| compound | space group | case | theory | remark | result |
|---|---|---|---|---|---|
| hafnium diantimonide (HfSb2) | P4/nmm | Zr replacing Hf (ZrHf), 1/8 substitution | GGA-PBEsol | - | N(E) within ~0.4 eV of E_F 0.348 states/eV per atom |
| AlPtO4 | I4_1md | neutral Pt vacancy (VPt), cell size N_atoms = 24 | HSE | - | N(E) within ~0.4 eV of E_F 0.369 states/eV per atom |
| Zr2Se | P6_3/mmc | - | GFN1-xTB (tight binding) | doubtful: it relaxed to a cell whose proportions differ from the given one's by over 8% | N(E) within ~0.4 eV of E_F 4.254 states/eV per atom |
| indium bismuthide (InBi) | P4/nmm | S replacing Bi (SBi), 1/16 substitution | DFT-LDA | - | N(E) within ~0.4 eV of E_F 0.353 states/eV per atom |
| ZrHf3S7Te | P3m1 | - | optB88-vdW | doubtful | N(E) within ~0.4 eV of E_F 0.172 states/eV per atom |
| YScInAl | F-43m | neutral Al-on-Y antisite, 32-atom cell | DFT-LDA | - | N(E) within ~0.4 eV of E_F 0.643 states/eV per atom |
| Ti2ZrScP2 | I4mm | - | HSE12s | - | N(E) within ~0.4 eV of E_F 0.548 states/eV per atom |
| UWB4 | Cmmm | Sr substituting for U, 1 in 4 | GGA-PBEsol | - | N(E) within ~0.4 eV of E_F 0.710 states/eV per atom; spin polarization P close to the Fermi level 21.55 % |